First-principles data

Calculations on diamond-cubic Ge (Fd-3m) with 3.12% of its atoms replaced by Ga (1.4×10²¹ cm⁻³) (non-SOC calculation, ordered array of neutral impurities, host at its undoped r2SCAN lattice constants, conduction band edge defined at L) with LAK on r²SCAN geometries (remark: not checked against measurements) yield a Fermi level below the valence band edge (undoped host with as many holes in rigid bands) of 0.486 eV and a density of states at the Fermi level (undoped host with as many holes in rigid bands) of 4.9e+21 per eV per cm³. Calculations on H2 adsorbed on amorphous Si3N4 with 4.3 NH2 and 4.3 NH per nm², carrying the product of N-H* + Mo(NtBu)2(NMe2)2 → N-Mo(NtBu)2(NMe2)* + HNMe2 (2.33 nm² of surface per supercell) with transition-state theory on HSE06-D3(BJ)//r²SCAN+rVV10 (remark: not checked against measurements; one patch of a glass that a learned potential made; the slab has a lower form) yield a Arrhenius activation energy of molecular desorption (250 °C) of 0.02 eV, a log10 of the rate constant of molecular desorption in s⁻¹ (150 °C) of 12.7, a log10 of the rate constant of molecular desorption in s⁻¹ (250 °C) of 12.8, a log10 of the rate constant of molecular desorption in s⁻¹ (350 °C) of 12.8 and a log10 of the rate constant of molecular desorption in s⁻¹ (450 °C) of 12.8. With PBE0-D3(BJ)//ωB97X-D3(BJ), we obtain for gaseous Sn(vinyl)3 (name: trivinyltin) (remark: not checked against measurements) a vertical ionization energy of 7.10 eV, an adiabatic ionization energy of 6.17 eV, a vertical electron affinity of 1.24 eV, an adiabatic electron affinity of 1.87 eV and an anion vertical detachment energy of 2.42 eV. With r2SCAN, we obtain for an N-vacancy defect near the interface of pseudomorphically strained Al<sub>0.5</sub>Ga<sub>0.5</sub>N on GaN(0001) (Al<sub>0.5</sub>Ga<sub>0.5</sub>N side of interface 1, which is the Ga-polar (0001) face of GaN, 1.0 Å in, 1 Al + 3 Ga nearest neighbours) (remark: one site in one model; shallow levels aren't counted) a stable charge across the gap of GaN of 1 e. Calculations on the aqueous cleavage of the Si-N bond of Si(NH2)3-NHCH3 (a cluster model of SiCN) by H3PO4 (3 further explicit waters, etchant at 1 mol/L, associative path) with LC-ωPBE-D3(BJ)/SMD//B3LYP-D4 (remark: this method missed its lab check; probably overstates the barrier, as another protonated group would leave first; ωB97M-V's Si-N barriers are far below those from measured etch rates) yield a Gibbs energy barrier at 25 °C (largest rise from the reactants or any minimum reached first) of 47.4 kJ/mol and a log10 of the Eyring rate per bond in s⁻¹ (25 °C, 1 mol/L of etchant) of 4.5. With transition-state theory on rev-vdW-DF2//r²SCAN+rVV10, we obtain for the reaction Ru(tmm)(CO)3 → Ru(tmm)(CO)2* + CO (Ru(tmm)(CO)3 = tricarbonyl(trimethylenemethane)ruthenium) on Si-H-terminated α-cristobalite SiO<sub>2</sub>(101) (4.9 groups/nm²) (1.63 nm² supercell, gas pressure 10 Pa) (remark: this method missed its lab check on sticking probabilities; a higher saddle may lie on the way) a log10 of the net rate per site in s⁻¹, ignoring competing reactions (150 °C) of -18.4, a log10 of the net rate per site in s⁻¹, ignoring competing reactions (250 °C) of -14.7, a log10 of the net rate per site in s⁻¹, ignoring competing reactions (350 °C) of -12.2 and a log10 of the net rate per site in s⁻¹, ignoring competing reactions (450 °C) of -10.4. Calculations on the reactant complex of the gas-phase reaction HfCpCl3 + C6H5OH → Hf(OC6H5)Cl3 + CpH (singlet; second reactant: a molecular model of a phenolic hydroxyl; surface modeled: an oxidised carbon mask, or a resist) with PW6B95-D3(BJ)//ωB97X-D3(BJ) (remark: not checked against measurements) yield an enthalpy at 298 K relative to the separated reactants of -35.6 kJ/mol. With r2SCAN, we obtain for a Ga atom (bonded to 4 O; 3.51 Å from the defect) at an O vacancy holding two H (charge +2; as one H on metal and a hydroxyl; the missing O was bonded to 1 In and 2 Ga; nearest metals In at 1.8 Å, Ga at 1.8 Å, Ga at 2.7 Å, Ga at 2.9 Å and Ga at 3.5 Å) in amorphous In-Ga mixed oxide with a molar In-to-Ga ratio of 3:1 (remark: such values missed their lab check; a learned potential made the glass) a quadrupole coupling C_Q of ⁷¹Ga of -14.9 MHz and a field-gradient asymmetry η of 0.27. With r²SCAN with half a core hole, we obtain for an O atom (neighbours Zn at 1.96 Å (which has 4 O), Zn at 1.98 Å (4 O), In at 2.16 Å (5 O), In at 2.28 Å (6 O)) in amorphous phase of In-Ga-Zn-O with 5:1:3 cation stoichiometry (defect-free quenched configuration #3, spectral broadening 1 eV, measured ZnO peak used as the energy calibration standard) (remark: not checked against measurements; a learned potential made the glass) a peak cross-section of the O K-edge absorption (1st of 2 peaks) of 1.20 Mb and a peak cross-section of the O K-edge absorption (2nd of 2 peaks) of 1.03 Mb. Calculations on an unsupported (110) film with a thickness of 0.84 nm, made of RuAl (Pm-3m) (4-atomic-layer-thick film) with PBEsol + non-self-consistent spin-orbit coupling on rescaled r²SCAN geometries (remark: functionals differ widely on its moments) yield a density of states at the Fermi level of 0.880 states/(eV atom). With LAK, we obtain for ScCuSi (P-62m) (r2SCAN lattice parameters and atomic positions) a product ρλ of resistivity and mean free path (constant mean free path, along a) of 62.9 ×10⁻¹⁶ Ω m², a product ρλ of resistivity and mean free path (constant mean free path, along c) of 27.7 ×10⁻¹⁶ Ω m² and a product ρλ of resistivity and mean free path (constant mean free path, from the conductivity's mean over directions) of 44.2 ×10⁻¹⁶ Ω m². Calculations on the reactant complex of the gas-phase ligand exchange WO2Cl2 + BH3 → WH(O)2Cl + BH2Cl (singlet) with ωB97M-V//ωB97X-D3(BJ) (remark: not checked against measurements) yield an enthalpy at 298 K relative to the separated reactants of -89.0 kJ/mol. With r²SCAN+rVV10, we obtain for a brookite (TiO<sub>2</sub>)_16 cell with 1 O missing and 1 Ca occupying Ti positions (space group P1, fully optimized lattice, most stable atomic arrangement found) (remark: not checked against measurements; the brookite cell's phonons weren't tested) a shortest lattice constant of 5.183 Å, a middle lattice constant of 5.485 Å, a longest lattice constant of 9.280 Å, a volume per formula unit of 32.97 Å³ and a largest displacement from an ideal site of 0.68 Å. Calculations on the reaction [C4H9O3P]H* + MoO2Cl2 → [C4H9O3P]MoOCl2(OH)* at a full inhibitor layer of butylphosphonic acid (bound by BuPO3H2 + OH* → PC4H10O3* + H2O; 5.4 per nm²) on OH-terminated amorphous Al<sub>2</sub>O<sub>3</sub> (7.2 OH nm⁻²) (1.11 nm² of surface per supercell) with rev-vdW-DF2//r²SCAN+rVV10 (remark: not checked against measurements; one patch of a glass that a learned potential made; the reference layer relaxed to a lower form; the slab has a lower form) yield a reaction energy (from the separated reactants to the adsorbed products) of 0.13 eV. With r²SCAN + a wind-force scattering model, we obtain for the hop of a single Cu impurity into an adjacent Mo vacancy in Mo (Im-3m) (d = 2.73 Å, Δ(x, y, z) = (0.5, 0.5, 0.5) in fractional coordinates) (remark: this method missed its lab check; its sign is often wrong in transition metals) an electron-wind coefficient K, the wind's effective charge times the resistivity (negative if pushed along the electron flow) (current along the jump) of -46 μΩ cm. With harmonic transition-state theory on rev-vdW-DF2, we obtain for the reaction OBO* → BO* + O* on Ru(10-15) (remark: this method missed its lab check on barriers) a log10 of the forward rate constant in s⁻¹ (200 °C) of 1.5, a log10 of the forward rate constant in s⁻¹ (300 °C) of 3.5, a log10 of the forward rate constant in s⁻¹ (400 °C) of 4.9 and a log10 of the backward rate constant in s⁻¹ (300 °C, per site at unit coverages) of 1.5. With ωB97M-V//ωB97X-D3(BJ), we obtain for ZrF<sub>2</sub>(OH) → ZrF<sub>2</sub> + OH (gas phase) (remark: not checked against measurements; a ground state's spin is unsure) a bond dissociation energy at 0 K of 5.76 eV. With transition-state theory on rev-vdW-DF2//r²SCAN+rVV10, we obtain for the reaction RuO4 → RuO3* + O* at a full inhibitor layer of 2,2,6,6-tetramethyl-3,5-heptanedione (enol) (bound by Hthd → C11H19O2* + ½ H2; 1.3 per nm²), less one molecule per cell, on bare Cu(111) (1.48 nm² cell, gas at 10 Pa) (remark: not checked against measurements; the inhibitors move aside, over an unknown barrier; with estimated vibrations) a Arrhenius activation energy of the reaction from the adsorbed state (250 °C) of 0.93 eV, a log10 of the rate constant of the reaction from the adsorbed state in s⁻¹ (250 °C) of 4.2, a log10 of the reverse rate constant in s⁻¹ (250 °C) of 9.8 and a log10 of the forward rate per site in s⁻¹, ignoring the reverse reaction (250 °C) of 4.0. Calculations on the gas-phase dissociation SiMe(OEt)⁻ → SiMe⁻ + OEt with ωB97M-V//ωB97X-D3(BJ) (remark: not checked against measurements; a structure keeps a stray imaginary mode; more diffuse functions might bind the anion more; the ion is at best metastable) yield a dissociation energy at 0 K of 4.00 eV. With PBE0-D3(BJ)//ωB97X-D3(BJ), we obtain for the gas-phase dissociative electron attachment e⁻ + Ir(hfac)(CO)2 → Ir(CO)2 + hfac⁻ (hfac: hexafluoroacetylacetonato) (remark: not checked against measurements) a thermochemical threshold energy at 0 K of 0.71 eV. Calculations on a Ga atom (with a share of the trapped electrons; neighbours O at 1.89, 1.95, 2.00 and 2.02 Å; nearest metal Ga at 2.57 Å; 1.74 Å from the defect) at an O vacancy (charge 0; the missing O was bonded to 3 Ga; nearest metals Ga at 1.6 Å, Ga at 1.7 Å, Ga at 2.4 Å, Ga at 2.8 Å and Zn at 3.1 Å) in amorphous Ga-Zn mixed oxide with a molar Ga-to-Zn ratio of 2:1 with r2SCAN (remark: such values missed their lab check; a learned potential made the glass; includes a lasting rearrangement of the glass) yield a quadrupole coupling C_Q of ⁷¹Ga of 18.4 MHz and a field-gradient asymmetry η of 0.20. Calculations on gaseous MoMeF3⁻ (quartet, anion of: trifluoro(methyl)molybdenum) with ωB97X-D3(BJ) yield a Hirshfeld charge on the Mo atom of 0.52 e, a Hirshfeld charge on the methyl ligand of -0.31 e, a least positive Hirshfeld charge on one F atom of -0.41 e, a most positive Hirshfeld charge on one F atom of -0.40 e, a Hirshfeld spin population on the Mo atom of 2.61 and a Hirshfeld spin population on the methyl ligand of 0.09. With r²SCAN-D4/SMD//B3LYP-D4 with no outer waters, we obtain for the aqueous conversion of [Ga(C2H8N2)2(H2O)2]³⁺ (octahedral, singlet, ligand bound by 4 amine N) to [Ga(C2H8N2)(C2H9N2)(OH)(H2O)2]³⁺ (octahedral, singlet, ligand bound by 3 amine N, protonated at amine N) (balanced by liquid water; ligand, in any protonation state: ethylenediamine) (remark: not checked against measurements) a standard Gibbs energy change at 25 °C of 10.5 kJ/mol. With RPBE on rescaled rev-vdW-DF2 geometries, we obtain for Al substituting for one Ti atom at a depth of 1.1 Å in Si/Ti-terminated Ti<sub>5</sub>Si<sub>3</sub>(0001) (remark: the same calculation in rev-vdW-DF2 missed its lab check on pure metals; reference state: not fully relaxed) a segregation energy (from the like site 3.8 Å deep, negative if this site is favored) of 0.03 eV.